Computed values

Task: estimate the r²SCAN result for PtLu₂Li [Fm3̄m].
Answer: mean density of states in a window of roughly ±0.2 eV centred on EF 0.705 states/eV per atom and mean Fermi speed 3.141 10⁵ m/s

Q: What does PBEsol give for SrMn2O3 [Cmmm]?
A: The mean density of states in a window of roughly ±0.2 eV centred on EF is 0.408 states/eV per atom, the near-EF spin polarization is -31.98 % and the largest atomic spin magnetic moment is 3.270 μB.

Q: What does PBE give for a 2D form of SnTiSe₄?
A: The mean density of states in a window of roughly ±0.2 eV centred on EF is 0.199 states/eV per atom.

Q: What does PBE give for ordered PdGe₀.₅Si₀.₅ [P2₁/m]?
A: The mean density of states in a window of roughly ±0.2 eV centred on EF is 0.281 states/eV per atom.

Task: estimate the PW91 result for BaZr3O6 [P4/mmm] (on the lattice of BaTi3O6) (remark: doubtful: the cells may be in different spin or electronic states, so their differences needn't come from the stated change).
Answer: mean density of states in a window of roughly ±0.2 eV centred on EF 0.476 states/eV per atom

Q: What does LDA give for NiFeB₂ [Pmn2₁] ((001)-plane biaxial strain: +1%) (remark: doubtful)?
A: The mean density of states in a window of roughly ±0.2 eV centred on EF is 0.281 states/eV per atom.

Q: What does r²SCAN+D4 give for fluorite-type CuAl₂ (-3% equibiaxial strain in (001), other strain components zero)?
A: The mean density of states in a window of roughly ±0.2 eV centred on EF is 0.260 states/eV per atom, the mean Fermi speed is 11.73 10⁵ m/s, the strain energy Es is 23.86 meV/atom and the average in-plane stress (tensile positive) is -8.883 GPa.

Q: What does PBE give for D1a Ni₄W?
A: The mean density of states in a window of roughly ±0.2 eV centred on EF is 0.909 states/eV per atom.

Task: estimate the PBE result for NbBGe₂ [R3m] (pressure: 10 GPa).
Answer: mean density of states in a window of roughly ±0.2 eV centred on EF 0.317 states/eV per atom and mean Fermi speed 6.685 10⁵ m/s

Q: What does PBE give for δ-WN [P-6m2] (at 4 GPa)?
A: The mean density of states in a window of roughly ±0.2 eV centred on EF is 0.507 states/eV per atom and the mean Fermi speed is 7.158 10⁵ m/s.

Task: estimate the PBEsol result for NiAs-type MoN [P6₃/mmc] (shear strain of +3% between the [0001] and [112̄0] directions).
Answer: mean density of states in a window of roughly ±0.2 eV centred on EF 0.465 states/eV per atom, mean Fermi speed 6.931 10⁵ m/s, strain energy Es 8.343 meV/atom and stress in shear 8.980 GPa

Task: estimate the LDA result for Hf5Co4Ni [P4/mmm].
Answer: mean density of states in a window of roughly ±0.2 eV centred on EF 0.975 states/eV per atom and largest atomic spin magnetic moment 0.000 μB

Task: estimate the PBEsol result for Ti₂NbHfSi₄ [Pmmm] ((100)-plane biaxial strain: +0.75%).
Answer: mean density of states in a window of roughly ±0.2 eV centred on EF 0.559 states/eV per atom, strain energy Es 0.913 meV/atom and average in-plane stress (tensile positive) 1.505 GPa

Q: What does PBE give for CaGe [Cmcm]?
A: The mean density of states in a window of roughly ±0.2 eV centred on EF is 0.432 states/eV per atom, the mean Fermi speed is 4.228 10⁵ m/s, the ħω_p (directional average) is 3.130 eV and the ρ0λ averaged over transport directions is 26.69 10⁻¹⁶ Ω m².

Task: estimate the SCAN result for ordered Nb₀.₅Ta₀.₅ [Pm3̄m].
Answer: mean density of states in a window of roughly ±0.2 eV centred on EF 1.371 states/eV per atom and mean Fermi speed 5.875 10⁵ m/s

Task: estimate the AM05 result for Ti₂Ni [Fm3̄m].
Answer: mean density of states in a window of roughly ±0.2 eV centred on EF 1.735 states/eV per atom, elastic stiffness constant C11 178.3 GPa and elastic stiffness constant C12 116.9 GPa

Task: estimate the PBEsol result for AgMo [Cmmm] ((010)-plane biaxial strain: -2.4%).
Answer: mean density of states in a window of roughly ±0.2 eV centred on EF 0.710 states/eV per atom, mean Fermi speed 5.712 10⁵ m/s, strain energy Es 9.878 meV/atom and average in-plane stress (tensile positive) -4.369 GPa

Task: estimate the WC result for WC-type VN (remark: doubtful).
Answer: mean density of states in a window of roughly ±0.2 eV centred on EF 0.144 states/eV per atom

Q: What does AM05 give for beta-GaCo (under uniaxial strain of -3.6% in the [110] direction)?
A: The mean density of states in a window of roughly ±0.2 eV centred on EF is 0.526 states/eV per atom, the mean Fermi speed is 3.390 10⁵ m/s, the strain energy Es is 5.890 meV/atom and the uniaxial stress (+ tensile, − compressive) is -5.070 GPa.

Task: estimate the PBEsol result for Ta2Ti2Si3Ge [Pm].
Answer: mean density of states in a window of roughly ±0.2 eV centred on EF 0.439 states/eV per atom

Task: estimate the PBE result for PdRu3Si2 [P-3m1] (at 3 GPa).
Answer: mean density of states in a window of roughly ±0.2 eV centred on EF 0.652 states/eV per atom

Task: estimate the PBEsol result for Ru₂Si [P6̄2m] (pressure: 5 GPa).
Answer: mean density of states in a window of roughly ±0.2 eV centred on EF 0.720 states/eV per atom

Task: estimate the r²SCAN result for B2 NiSi.
Answer: mean density of states in a window of roughly ±0.2 eV centred on EF 0.230 states/eV per atom and mean Fermi speed 7.309 10⁵ m/s

Task: estimate the WC result for a sheet of CoPd5Br2.
Answer: mean density of states in a window of roughly ±0.2 eV centred on EF 1.172 states/eV per atom, near-EF spin polarization -50.17 % and largest atomic spin magnetic moment 2.336 μB